Simulation summary

unmodified RuO₂ (110) surface, ordered monolayer of the thiol C12H26S (R-SH → RS* + H*, R = dodecyl, H* on a surface anion), 1-molecule cell, 2.55 molecules/nm²; r2SCAN+rVV10 on rev-vdW-DF2 geometries (remark: this kind of calculation missed its lab check; r2SCAN+rVV10's magnetism here may be an artefact; such changes were mostly too negative; without spin, though the layer may be magnetic); ΔWF upon coating: -0.78 eV
the reaction Ir(CH2CHCH2)(CO)3* → Ir(CO)3* + CH2CHCH2* on Ir(111) precovered with 3.1 CH2CHCH2 per nm², 1.61 nm² cell; rev-vdW-DF2 (remark: this method missed its lab check on clean surfaces' barriers; the barrier may be far too high, as the path may not begin at the reactant's lowest pose); apparent activation energy relative to the gas-phase reactant: -2.29 eV
wurtzite GaN with 16.7% Zn and 16.7% Hf on the cation sublattice, (0001) film, equibiaxial strain +2%, one SQS realization (Ga₃₂Zn₈Hf₈N₄₈), lowest unconstrained path found for polarization switching in 48 f.u.; PBEsol (remark: not checked against measurements); energy barrier to polarisation reversal, ΔE_b: 75.0 meV per formula unit
molybdenum mononitride (Pnma), Re diffusion by exchange with a vacancy, on the Mo site, paired with a V_Mo, axes b < c < a, rich limits from the pure elements or spontaneous vacancy formation, competing phases ignored; r2SCAN (remark: this method missed its lab check; the perfect host can distort, which makes this less sure; diffusion in real samples may be far faster); E_a for diffusion, equilibrium c_v, Mo-rich: 3.54 eV; E_a for diffusion, equilibrium c_v, N-rich: 2.51 eV
MgZnO₂ in space group Pmc2₁ with 1.56% H substitution on the O sublattice, 6.6×10²⁰ cm⁻³, ordered alloy, periodic array of neutral dopants, site beside 2 Mg and 2 Zn, at the undoped r2SCAN lattice, site symmetry m, no spin-orbit coupling; LAK on r2SCAN geometries (remark: the same calculation in HSE06 missed its lab check; another form is close in energy, and other methods may prefer it); conductivity effective mass along a for the undoped host with rigid bands filled to the same electron concentration: 0.432 mₑ; b-axis optical effective mass of the pure host with the Fermi level rigidly shifted to give the same electron density: 0.449 mₑ; c-axis electron conductivity mass of the pristine host under equivalent rigid-band n-type doping: 0.442 mₑ
amorphous Ga₂O₃ (a-Ga₂O₃), O atom (bonded to 3 Ga; 2.64 Å from the defect) at interstitial H (charge -1; as H on metal; nearest metals Ga at 1.6 Å, Ga at 2.0 Å, Ga at 3.1 Å, Ga at 3.6 Å and Ga at 3.6 Å); r2SCAN (remark: such values missed their lab check; a learned potential made the glass; usually not the lowest form at this charge); C_Q(¹⁷O): 6.13 MHz; asymmetry parameter of the nuclear quadrupole interaction: 0.53
the gas-phase protolysis TaH3Cp2 + HCOOH → TaH3(HCOO)Cp + CpH; ωB97M-V//ωB97X-D3(BJ); ratio of the Eckart tunneling-corrected to the uncorrected rate constant for the highest TS at 100 °C: 2.2; ratio of the Eckart tunneling-corrected to the uncorrected rate constant for the highest TS at 200 °C: 1.6; ratio of the Eckart tunneling-corrected to the uncorrected rate constant for the highest TS at 300 °C: 1.4; ratio of the Eckart tunneling-corrected to the uncorrected rate constant for the highest TS at 400 °C: 1.3
indium gallium oxide (amorphous, 1 In per 5 Ga), O atom (bonded to 2 In and 2 Ga; to 1 In and 2 Ga without the defect; 3.66 Å from the defect) at interstitial H (charge -1; as a hydroxyl; nearest metals Ga at 2.5 Å, Ga at 2.6 Å, Ga at 2.8 Å, Ga at 3.0 Å and Ga at 3.2 Å); r2SCAN (remark: not checked against measurements; a learned potential made the glass; metals trap two of the electrons, and in HSE06 such forms are almost never as stable as charge +1; includes a lasting rearrangement of the glass; without the cell's charged background, about 0.2 eV higher per unit of positive charge; with the core hole its sign may differ); initial-state O 1s core-level shift (CLS) from the mean O binding energy in the defect-free film: -0.65 eV; initial-state O 1s core-level binding energy shift relative to the same atom in the defect-free structure: -0.32 eV
W(NtBu)2(NMe2)2 adsorbed on bare Al(111), molecular adsorbate, areal density 0.69 nm⁻²; r2SCAN+rVV10 (remark: some Bader basins are ill defined); adsorbate net charge from Bader analysis: -0.79 e
amorphous multicomponent oxide with In, Ga and Zn cations in a mole ratio of 3:2:1, O atom (bonded to 1 In, 1 Ga and 1 Zn at 1.85 to 2.16 Å), quenched, defect-free, sample ID 5; HSE06 on r2SCAN geometries (remark: such values missed their lab check; a learned potential made the glass); C_Q(¹⁷O): 4.65 MHz
nitrided GeO₂ film on the Ge(001) substrate, O atom (bonded to 1 P at 1.64 Å and 1 Ge at 1.75 Å with an angle of 120°; bonded to the added P; 5.2 Å into the amorphous GeO2 from the interface) at a Ge dangling bond (backed by three O) with P in place of the Ge (charge 0; 5.1 Å into the amorphous GeO2 from the interface) in a stack; HSE06 ΔSCF (remark: atoms' shifts narrowly missed their lab check; one small model of the interface); defect-induced shift in the O 1s binding energy of the same atom: 0.25 eV
amorphous In2O3, O atom (neighbours In at 2.17 Å (which has 6 O), In at 2.18 Å (6 O), In at 2.29 Å (6 O), In at 2.37 Å (6 O)), defect-free, quenched sample 5; r2SCAN (remark: not checked against measurements; a learned potential made the glass); initial-state O 1s core-level shift (CLS) from the mean O binding energy in the defect-free film: -0.45 eV
perovskite SrTiO₃ with 1 Sr replaced by Na and 1 Ti by Ta in a supercell of 8 formula units, single SQS, zero stress, space group Cm; r2SCAN+rVV10 (remark: not checked against measurements); proportion of the valence band edge derived from oxygen states: 0.98; titanium character of the conduction-band-edge states: 0.82; tantalum character of the conduction-band-edge states: 0.10; oxygen character of the conduction-band-edge states: 0.05
amorphous In-Ga-Zn oxide (In:Ga:Zn = 1:2:1), O atom (neighbours Ga at 1.89 Å (which has 5 O), Ga at 1.89 Å (5 O), Zn at 1.98 Å (4 O)), defect-free, quenched sample 8, 1 eV broadening, energy scale calibrated to ZnO's measured peak; LAK with a full core hole on r2SCAN geometries (remark: not checked against measurements; a learned potential made the glass); O K-edge XAS cross section at the maximum of the sole peak: 1.34 Mb
wet-etch step in which F⁻ breaks the Si-N bond of SiF₂-NH in ring SiF₂NH(SiH₂NH)₃, a cluster representing silicon nitride, in water, 3 additional explicit H₂O, etchant at 1 mol L⁻¹, associative reaction path; B3LYP-D4/C-PCM (remark: this method missed its lab check; ωB97M-V's Si-N barriers are far below those from measured etch rates); Gibbs energy change at 25 °C on going from the structure at the foot of the ωB97M-V barrier to the one at its top: 62.4 kJ/mol
magnesium monoxide (Fm-3m), lattice O atom given an initial recoil energy, single 81 eV recoil along [0.63 1 -0.58] in a 184-atom cell at 0 K, 6-fold Mg coordination, launched 40° from the vector to a bonded neighbour, initial line of flight passing 0.9 Å from the Mg atom 3.5 Å ahead; PBEsol on r2SCAN geometries (remark: not checked against measurements); excess potential energy ΔE_pot over the pristine lattice at the trajectory's highest-energy snapshot: 50.34 eV